Relaxed structures from a DFT study of Hacac adsorbed on Al-terminated Ni2Al3(10-11)

They can include metastable forms and reference structures, such as a clean host or a free molecule. Learned potentials proposed many of the starting structures, and made any amorphous part.

A slab (Al60C5H8Ni30O2), relaxed in rev-vdW-DF2 with the first 50 atoms held:
105
Lattice="11.7163 0 0 -5.5533 10.3166 0 0 0 25" pbc="T T F"
Al 5.361 1.13 6
Al 1.908 3.193 6
Al -1.546 5.256 6
Al 6.716 7.32 6
Al 3.262 9.383 6
Al 2.685 0.572 6.107
Al 8.154 1.882 6.054
Al -0.769 2.635 6.107
Al 4.7 3.946 6.054
Al 7.493 4.698 6.107
Al 1.246 6.009 6.054
Al 4.039 6.762 6.107
Al -2.208 8.072 6.054
Al 0.585 8.825 6.107
Al 6.055 10.136 6.054
Ni 9.837 0.777 7.418
Ni 6.383 2.841 7.418
Ni 2.929 4.904 7.418
Ni -0.524 6.967 7.418
Ni -3.978 9.031 7.418
Ni 7.162 0.221 7.528
Ni 3.708 2.284 7.528
Ni 0.254 4.348 7.528
Ni -3.2 6.411 7.528
Ni 5.063 8.474 7.528
Al 2.598 0.427 8.839
Al -0.856 2.49 8.839
Al 7.407 4.553 8.839
Al 3.953 6.617 8.839
Al 0.499 8.68 8.839
Al 5.391 1.179 8.892
Al 8.184 1.932 8.946
Al 1.937 3.243 8.892
Al 4.73 3.995 8.946
Al -1.517 5.306 8.892
Al 1.276 6.059 8.946
Al 6.746 7.369 8.892
Al -2.178 8.122 8.946
Al 3.292 9.433 8.892
Al 6.085 10.185 8.946
Ni 7.074 0.074 10.257
Ni 3.62 2.138 10.257
Ni 0.166 4.201 10.257
Ni -3.287 6.264 10.257
Ni 4.975 8.328 10.257
Ni 0.945 1.582 10.366
Ni 9.207 3.645 10.366
Ni 5.753 5.708 10.366
Ni 2.299 7.771 10.366
Ni -1.155 9.835 10.366
Al 8.115 1.804 11.638
Al 4.639 3.866 11.647
Al 1.187 5.943 11.641
Al 6.026 10.053 11.632
Al 5.43 1.238 11.726
Al -0.835 2.506 11.707
Al 7.428 4.587 11.718
Al 3.955 6.646 11.716
Al 6.763 7.415 11.739
Al -2.26 7.979 11.67
Al 0.527 8.715 11.749
Al 3.337 9.478 11.743
Al 2.629 0.475 11.758
Al 1.945 3.296 11.765
Al -1.486 5.343 11.767
Ni 9.9 0.873 13.245
Ni 0.848 1.374 13.245
Ni 6.434 2.935 13.239
Ni 9.095 3.455 13.211
Ni 5.633 5.523 13.187
Ni -3.933 9.086 13.221
Ni -1.243 9.659 13.179
Ni 2.975 4.986 13.256
Ni -0.504 7.058 13.289
Ni 2.161 7.576 13.258
Al 5.327 1.135 14.406
Al 7.967 1.58 14.39
Al -0.688 2.757 14.439
Al 4.559 3.696 14.438
Al 1.03 5.65 14.384
Al 6.727 7.279 14.414
Al 3.237 9.381 14.415
Al 5.877 9.822 14.38
Al 1.984 3.107 14.457
Al 7.501 4.735 14.488
Al -1.633 5.287 14.457
Al 4.08 6.834 14.464
Al 2.671 0.468 14.63
Al -2.361 7.912 14.559
Al 0.573 8.81 14.616
O -2.219 8.534 16.374
O 0.309 8.867 16.448
C -2.454 10.031 16.537
H -1.235 8.402 16.587
C 4.368 0.328 17.017
C 0.066 10.094 17.02
H 7.678 0.386 17.124
H -4.496 9.681 17.18
H 4.25 1.29 17.524
C -3.581 10.173 17.547
H 1.744 0.923 17.7
C 6.777 0.366 17.761
H 6.56 1.383 18.115
H -3.318 9.727 18.523
H 1.461 10.045 18.628

A slab (Al60C5H8Ni30O2), relaxed in rev-vdW-DF2 with the first 50 atoms held:
105
Lattice="11.7163 0 0 -5.5533 10.3166 0 0 0 25" pbc="T T F"
Al 5.361 1.13 6
Al 1.908 3.193 6
Al -1.546 5.256 6
Al 6.716 7.32 6
Al 3.262 9.383 6
Al 2.685 0.572 6.107
Al 8.154 1.882 6.054
Al -0.769 2.635 6.107
Al 4.7 3.946 6.054
Al 7.493 4.698 6.107
Al 1.246 6.009 6.054
Al 4.039 6.762 6.107
Al -2.208 8.072 6.054
Al 0.585 8.825 6.107
Al 6.055 10.136 6.054
Ni 9.837 0.777 7.418
Ni 6.383 2.841 7.418
Ni 2.929 4.904 7.418
Ni -0.524 6.967 7.418
Ni -3.978 9.031 7.418
Ni 7.162 0.221 7.528
Ni 3.708 2.284 7.528
Ni 0.254 4.348 7.528
Ni -3.2 6.411 7.528
Ni 5.063 8.474 7.528
Al 2.598 0.427 8.839
Al -0.856 2.49 8.839
Al 7.407 4.553 8.839
Al 3.953 6.617 8.839
Al 0.499 8.68 8.839
Al 5.391 1.179 8.892
Al 8.184 1.932 8.946
Al 1.937 3.243 8.892
Al 4.73 3.995 8.946
Al -1.517 5.306 8.892
Al 1.276 6.059 8.946
Al 6.746 7.369 8.892
Al -2.178 8.122 8.946
Al 3.292 9.433 8.892
Al 6.085 10.185 8.946
Ni 7.074 0.074 10.257
Ni 3.62 2.138 10.257
Ni 0.166 4.201 10.257
Ni -3.287 6.264 10.257
Ni 4.975 8.328 10.257
Ni 0.945 1.582 10.366
Ni 9.207 3.645 10.366
Ni 5.753 5.708 10.366
Ni 2.299 7.771 10.366
Ni -1.155 9.835 10.366
Al 8.098 1.81 11.628
Al 1.206 5.925 11.643
Al -2.262 7.987 11.642
Al 6.011 10.054 11.632
Al 2.616 0.456 11.727
Al 5.425 1.219 11.741
Al -0.845 2.516 11.698
Al 4.638 3.847 11.687
Al 7.416 4.566 11.707
Al 3.959 6.634 11.721
Al 0.517 8.696 11.71
Al 1.955 3.292 11.76
Al -1.486 5.343 11.77
Al 6.766 7.408 11.791
Al 3.31 9.486 11.754
Ni 9.879 0.891 13.224
Ni 0.831 1.397 13.188
Ni 9.093 3.456 13.207
Ni 5.653 5.543 13.175
Ni 2.187 7.574 13.236
Ni -1.263 9.639 13.178
Ni 6.401 2.924 13.263
Ni 3.01 4.963 13.298
Ni -0.465 7.044 13.255
Ni -3.933 9.109 13.279
Al 5.289 1.129 14.408
Al 7.956 1.583 14.369
Al -0.701 2.734 14.441
Al 1.972 3.126 14.44
Al 1.07 5.679 14.397
Al -2.359 7.802 14.416
Al 3.271 9.373 14.438
Al 5.858 9.86 14.373
Al 2.696 0.581 14.502
Al 7.496 4.72 14.482
Al -1.595 5.256 14.469
Al 4.069 6.805 14.512
Al 0.628 8.91 14.46
Al 4.626 3.773 14.634
Al 6.726 7.308 14.556
O 4.902 4.07 16.446
O 4.541 6.595 16.375
C 6.044 6.833 16.498
H 4.418 5.608 16.579
H 6.766 2.226 16.927
C 6.168 4.295 16.898
C 6.71 5.558 16.877
H 5.711 8.834 17.248
H 7.696 5.679 17.333
C 6.835 3.129 17.558
C 6.223 7.907 17.554
H 7.294 8.137 17.673
H 7.889 3.335 17.789
H 6.303 2.897 18.496
H 5.82 7.596 18.534

A slab (Al60C5H8Ni30O2), relaxed in rev-vdW-DF2 with the first 50 atoms held:
105
Lattice="11.7163 0 0 -5.5533 10.3166 0 0 0 25" pbc="T T F"
Al 5.361 1.13 6
Al 1.908 3.193 6
Al -1.546 5.256 6
Al 6.716 7.32 6
Al 3.262 9.383 6
Al 2.685 0.572 6.107
Al 8.154 1.882 6.054
Al -0.769 2.635 6.107
Al 4.7 3.946 6.054
Al 7.493 4.698 6.107
Al 1.246 6.009 6.054
Al 4.039 6.762 6.107
Al -2.208 8.072 6.054
Al 0.585 8.825 6.107
Al 6.055 10.136 6.054
Ni 9.837 0.777 7.418
Ni 6.383 2.841 7.418
Ni 2.929 4.904 7.418
Ni -0.524 6.967 7.418
Ni -3.978 9.031 7.418
Ni 7.162 0.221 7.528
Ni 3.708 2.284 7.528
Ni 0.254 4.348 7.528
Ni -3.2 6.411 7.528
Ni 5.063 8.474 7.528
Al 2.598 0.427 8.839
Al -0.856 2.49 8.839
Al 7.407 4.553 8.839
Al 3.953 6.617 8.839
Al 0.499 8.68 8.839
Al 5.391 1.179 8.892
Al 8.184 1.932 8.946
Al 1.937 3.243 8.892
Al 4.73 3.995 8.946
Al -1.517 5.306 8.892
Al 1.276 6.059 8.946
Al 6.746 7.369 8.892
Al -2.178 8.122 8.946
Al 3.292 9.433 8.892
Al 6.085 10.185 8.946
Ni 7.074 0.074 10.257
Ni 3.62 2.138 10.257
Ni 0.166 4.201 10.257
Ni -3.287 6.264 10.257
Ni 4.975 8.328 10.257
Ni 0.945 1.582 10.366
Ni 9.207 3.645 10.366
Ni 5.753 5.708 10.366
Ni 2.299 7.771 10.366
Ni -1.155 9.835 10.366
Al 8.097 1.818 11.623
Al 1.213 5.926 11.634
Al 6.005 10.054 11.643
Al 2.618 0.457 11.73
Al 5.421 1.217 11.745
Al -0.847 2.518 11.702
Al 4.644 3.853 11.662
Al 7.434 4.586 11.735
Al 3.976 6.658 11.748
Al -2.257 7.989 11.651
Al 0.517 8.697 11.71
Al 1.954 3.284 11.757
Al -1.473 5.348 11.755
Al 6.775 7.417 11.76
Al 3.304 9.492 11.752
Ni 9.886 0.884 13.226
Ni 0.833 1.399 13.195
Ni 6.407 2.915 13.239
Ni 9.08 3.453 13.231
Ni 2.979 4.958 13.244
Ni 5.674 5.537 13.174
Ni 2.189 7.568 13.238
Ni -1.268 9.643 13.206
Ni -0.468 7.06 13.252
Ni -3.94 9.104 13.277
Al 5.266 1.162 14.419
Al 7.94 1.528 14.351
Al -0.708 2.738 14.444
Al 1.967 3.132 14.448
Al -1.607 5.27 14.44
Al 1.053 5.676 14.383
Al -2.38 7.79 14.429
Al 3.324 9.326 14.43
Al 5.883 9.889 14.411
Al 2.679 0.572 14.511
Al 4.601 3.796 14.537
Al 6.676 7.31 14.501
Al 0.656 8.939 14.451
Al 7.474 4.633 14.59
Al 4.01 6.689 14.573
O 7.155 4.508 16.414
O 6.192 6.974 16.411
C 4.782 6.413 16.491
H 6.804 6.247 16.708
C 4.837 4.952 16.807
C 5.946 4.131 16.879
H 6.431 2.038 17.014
H 3.929 4.565 17.281
H 4.07 8.257 17.37
C 5.931 2.822 17.607
C 4.081 7.181 17.602
H 3.035 6.845 17.685
H 4.913 2.494 17.856
H 6.51 2.938 18.539
H 4.573 7.036 18.58

A slab (Al60C5H8Ni30O2), relaxed in rev-vdW-DF2 with the first 50 atoms held:
105
Lattice="11.7163 0 0 -5.5533 10.3166 0 0 0 25" pbc="T T F"
Al 5.361 1.13 6
Al 1.908 3.193 6
Al -1.546 5.256 6
Al 6.716 7.32 6
Al 3.262 9.383 6
Al 2.685 0.572 6.107
Al 8.154 1.882 6.054
Al -0.769 2.635 6.107
Al 4.7 3.946 6.054
Al 7.493 4.698 6.107
Al 1.246 6.009 6.054
Al 4.039 6.762 6.107
Al -2.208 8.072 6.054
Al 0.585 8.825 6.107
Al 6.055 10.136 6.054
Ni 9.837 0.777 7.418
Ni 6.383 2.841 7.418
Ni 2.929 4.904 7.418
Ni -0.524 6.967 7.418
Ni -3.978 9.031 7.418
Ni 7.162 0.221 7.528
Ni 3.708 2.284 7.528
Ni 0.254 4.348 7.528
Ni -3.2 6.411 7.528
Ni 5.063 8.474 7.528
Al 2.598 0.427 8.839
Al -0.856 2.49 8.839
Al 7.407 4.553 8.839
Al 3.953 6.617 8.839
Al 0.499 8.68 8.839
Al 5.391 1.179 8.892
Al 8.184 1.932 8.946
Al 1.937 3.243 8.892
Al 4.73 3.995 8.946
Al -1.517 5.306 8.892
Al 1.276 6.059 8.946
Al 6.746 7.369 8.892
Al -2.178 8.122 8.946
Al 3.292 9.433 8.892
Al 6.085 10.185 8.946
Ni 7.074 0.074 10.257
Ni 3.62 2.138 10.257
Ni 0.166 4.201 10.257
Ni -3.287 6.264 10.257
Ni 4.975 8.328 10.257
Ni 0.945 1.582 10.366
Ni 9.207 3.645 10.366
Ni 5.753 5.708 10.366
Ni 2.299 7.771 10.366
Ni -1.155 9.835 10.366
Al 8.124 1.802 11.628
Al -2.261 7.998 11.648
Al 2.628 0.444 11.721
Al -0.838 2.535 11.737
Al 4.652 3.861 11.652
Al 7.423 4.57 11.703
Al 1.19 5.927 11.652
Al 3.975 6.647 11.727
Al 0.492 8.695 11.703
Al 3.298 9.472 11.74
Al 5.995 10.021 11.684
Al 5.434 1.219 11.765
Al 1.955 3.299 11.757
Al -1.498 5.358 11.781
Al 6.787 7.405 11.75
Ni 0.854 1.422 13.086
Ni 9.875 0.783 13.199
Ni 9.105 3.463 13.247
Ni 5.663 5.548 13.171
Ni 2.206 7.611 13.177
Ni 6.451 2.94 13.262
Ni 2.971 4.98 13.255
Ni -0.469 7.057 13.272
Ni -3.949 9.111 13.267
Ni -1.282 9.646 13.252
Al 7.928 1.479 14.349
Al 5.219 1.198 14.45
Al 2.014 3.109 14.436
Al 6.603 7.395 14.435
Al -2.402 7.73 14.405
Al 0.679 8.977 14.432
Al 3.4 9.286 14.439
Al -0.915 2.434 14.53
Al 4.603 3.78 14.461
Al 7.566 4.835 14.453
Al -1.446 5.18 14.513
Al 1.176 5.864 14.461
Al 4.034 6.713 14.537
Al 2.614 0.528 14.566
Al 6.022 10.097 14.671
O 0.142 4.751 15.535
C 0.916 3.471 16.133
O 1.902 0.703 16.389
C 0.361 0.86 16.423
C -0.096 2.36 16.356
H 2.341 1.339 16.994
H -0.729 2.575 17.24
H 2.239 4.861 17.19
C 1.542 4.03 17.394
C -0.083 0.216 17.722
H 10.533 0.232 17.775
H 6.404 9.482 17.779
H 2.125 3.244 17.907
H 0.769 4.38 18.102
H 0.298 0.759 18.609

A slab (Al60C5H8Ni30O2), relaxed in rev-vdW-DF2 with the first 50 atoms held:
105
Lattice="11.7163 0 0 -5.5533 10.3166 0 0 0 25" pbc="T T F"
Al 5.361 1.13 6
Al 1.908 3.193 6
Al -1.546 5.256 6
Al 6.716 7.32 6
Al 3.262 9.383 6
Al 2.685 0.572 6.107
Al 8.154 1.882 6.054
Al -0.769 2.635 6.107
Al 4.7 3.946 6.054
Al 7.493 4.698 6.107
Al 1.246 6.009 6.054
Al 4.039 6.762 6.107
Al -2.208 8.072 6.054
Al 0.585 8.825 6.107
Al 6.055 10.136 6.054
Ni 9.837 0.777 7.418
Ni 6.383 2.841 7.418
Ni 2.929 4.904 7.418
Ni -0.524 6.967 7.418
Ni -3.978 9.031 7.418
Ni 7.162 0.221 7.528
Ni 3.708 2.284 7.528
Ni 0.254 4.348 7.528
Ni -3.2 6.411 7.528
Ni 5.063 8.474 7.528
Al 2.598 0.427 8.839
Al -0.856 2.49 8.839
Al 7.407 4.553 8.839
Al 3.953 6.617 8.839
Al 0.499 8.68 8.839
Al 5.391 1.179 8.892
Al 8.184 1.932 8.946
Al 1.937 3.243 8.892
Al 4.73 3.995 8.946
Al -1.517 5.306 8.892
Al 1.276 6.059 8.946
Al 6.746 7.369 8.892
Al -2.178 8.122 8.946
Al 3.292 9.433 8.892
Al 6.085 10.185 8.946
Ni 7.074 0.074 10.257
Ni 3.62 2.138 10.257
Ni 0.166 4.201 10.257
Ni -3.287 6.264 10.257
Ni 4.975 8.328 10.257
Ni 0.945 1.582 10.366
Ni 9.207 3.645 10.366
Ni 5.753 5.708 10.366
Ni 2.299 7.771 10.366
Ni -1.155 9.835 10.366
Al 8.117 1.796 11.633
Al 4.646 3.859 11.647
Al 1.201 5.926 11.639
Al -2.265 8.001 11.631
Al 2.62 0.453 11.726
Al -0.849 2.513 11.715
Al 7.419 4.564 11.698
Al 3.973 6.648 11.732
Al 6.781 7.405 11.737
Al 0.502 8.698 11.699
Al 5.996 10.039 11.695
Al 5.429 1.214 11.769
Al 1.959 3.286 11.789
Al -1.5 5.357 11.759
Al 3.309 9.481 11.757
Ni 0.867 1.444 13.181
Ni 6.447 2.924 13.25
Ni 9.081 3.442 13.218
Ni 5.645 5.523 13.182
Ni -0.482 7.072 13.248
Ni 2.196 7.599 13.185
Ni -3.96 9.104 13.226
Ni -1.278 9.633 13.236
Ni 9.905 0.837 13.27
Ni 2.971 4.968 13.29
Al 7.948 1.512 14.373
Al 4.571 3.696 14.426
Al 7.557 4.826 14.432
Al -1.499 5.198 14.442
Al 1.083 5.772 14.391
Al 6.601 7.367 14.405
Al -2.439 7.73 14.37
Al 0.68 8.961 14.429
Al 3.382 9.302 14.444
Al 2.642 0.499 14.544
Al 5.261 1.156 14.464
Al -0.767 2.629 14.496
Al 4.032 6.741 14.519
Al 1.918 3.196 14.591
Al 6.012 10.04 14.636
O 2.036 0.483 16.389
C 0.525 0.282 16.527
O 1.717 3.048 16.467
H 2.201 1.436 16.672
C -0.106 1.573 16.915
C 0.475 2.821 16.963
H -0.066 4.895 17.137
H 7.002 8.603 17.312
H 10.63 1.471 17.392
C 6.513 9.544 17.61
C -0.128 3.963 17.722
H 5.442 9.329 17.751
H -1.175 3.775 17.993
H 0.458 4.117 18.643
H -4.778 9.871 18.575
